| crystal | symmetry | case | functional | remark | work function [eV] |
|---|---|---|---|---|---|
| V4Pd | Fmmm | (100) surface, 10.7 Å film | DFT-HSE06 | - | 3.9 |
| Au3In | - | (001) film, thickness ≈ 10 Å, Sn substituted for the outermost In | DFT-HSE06 | - | 4.6 |
| AlCuIrTi | F-43m | (110) face, slab thickness = 10.7 Å | DFT-PBEsol | - | 4.4 |
| Al4Cu2Ti3 | C2/m | (110) face, slab thickness = 11.2 Å | r2SCAN+rVV10 | - | 4.1 |
| MnPd4 | I4/m | (001) face, slab thickness = 5.9 Å | DFT-r2SCAN | not the ground state | 4.8 |
| GaIr4Sc5 | P4/mmm | (110) face, slab thickness = 6.8 Å | DFT-PBEsol | - | 4.2 |
| IrPtRh2 | R-3m | (10-10) face, slab thickness = 7.8 Å | DFT-HSE06 | - | 5.2 |
| Au6In3Sb2 | P21/c | (001) face, slab thickness = 9.8 Å | DFT-r2SCAN | doubtful: the cells may differ in a second way, such as a distortion that only some of them made, so their differences needn't come from the stated change | 4.4 |
| Al4PtRh3 | P4/mmm | (110) face, slab thickness = 8.3 Å | DFT-HSE06 | - | 4.9 |
| MoP4TaW2 | P-6m2 | (11-20) face, slab thickness = 8.1 Å | DFT-PBEsol | - | 4.6 |
| VSnS4 | C2/m | sheet, 1 layer | rVV10 | doubtful | 6.2 |
| CoCuSn2 | P-6m2 | (11-20) face, slab thickness = 6.0 Å | HSE12s | doubtful | 4.3 |
| MgAuSb | F-43m | (110) surface, 11.4 Å film | DFT-PBEsol | - | 4.2 |
| CoGeIrTi | I-4m2 | (100) face, slab thickness = 9.6 Å | DFT-r2SCAN | - | 4.2 |
| Ag4Al5 | I4/mmm | (100) face, slab thickness = 4.3 Å | DFT-r2SCAN | - | 4.3 |
| La2Ni3Si2 | C2/m | (110) face, slab thickness = 10.4 Å | SCAN+rVV10 | - | 3.0 |
| CN4Nb4Ta | I4mm | (110) face, slab thickness = 8.8 Å | DFT-r2SCAN | - | 3.1 |
| ZrIrPtZn | I-4m2 | (100) surface, 6.1 Å film | DFT-r2SCAN | - | 4.3 |
| AgF2 | Pbcn | (010) face, slab thickness = 15.9 Å | AM05 | - | 7.1 |
| Ga4PdSc5 | P4/mmm | (110) face, slab thickness = 4.7 Å | DFT-HSE06 | - | 3.8 |
| Hf4VN4 | I4/m | (100) surface, 6.9 Å film | DFT-PBEsol | - | 2.6 |
| Au2GaMg | P63/mmc | (10-10) face, slab thickness = 7.6 Å | DFT-r2SCAN | - | 4.4 |
| ZrGe | Pnma | (110) surface, 6.8 Å film | optB86b-vdW | - | 3.8 |
| AuCoIn3 | P3m1 | (11-20) face, slab thickness = 4.5 Å | HISS | - | 4.3 |